Simulation summary

| formula | space group | system | functional | result |
|---|---|---|---|---|
| Mg2AgF5 | Cmcm | ε_biax = +2% in the (001) plane | DFT-HSE06 | maximum distance from Ag to its first-shell neighbors 2.458 angstrom; lattice strain Δd/d0 of the (001) planes -1.577 % |
| Ag3PSe4 | Pmn21 | +1.6% biaxial strain in the (100) plane | DFT-r2SCAN | maximum distance from Ag to its first-shell neighbors 3.182 angstrom; lattice strain Δd/d0 of the (100) planes -1.451 % |
| CsAgAu2Se2 | C2/m | ε_biax = -1.6% in the (001) plane | DFT-HSE06 | maximum distance from Ag to its first-shell neighbors 2.536 angstrom; lattice strain Δd/d0 of the (001) planes 2.688 % |
| Y8CoAg2 | C2/m | [001] axis strained uniaxially by +1.5% | DFT-r2SCAN | maximum distance from Ag to its first-shell neighbors 3.372 angstrom; average strain perpendicular to the loading direction -0.499 % |